Calculated properties

crystal	symmetry	method	result
CsMg2Hg2As3	#47	PBEsol	cell volume per atom 26 A^3/atom
BaSrPtSi	#160	PBEsol	lowest zone-centre optic mode frequency (negative when imaginary) 65.63 cm⁻¹